Simulation summary

| Crystal | System | Method | Remark | Core-level C 1s binding-energy shift (relative to C bonded to 2 H and 2 C in gaseous BuOH, a mean over 2 such atoms) [eV] | Initial-state part of the C 1s shift (relative to C bonded to 2 H and 2 C in gaseous BuOH, a mean over 2 such atoms) [eV] | Final-state (screening) part of the C 1s shift (relative to C bonded to 2 H and 2 C in gaseous BuOH, a mean over 2 such atoms) [eV] |
|---|---|---|---|---|---|---|
| α-cristobalite SiO2(101) surface with 4.9 single silanol groups per nm² | C atom (in a molecule with no bond to the surface; bonded to 2 H and 2 C; one of 2 alike) of intact adsorbed BuOH, at a coverage of 0.61/nm² | r2SCAN ΔSCF on r2SCAN+rVV10 geometries | not checked against measurements | -0.17 | 0.54 | -0.71 |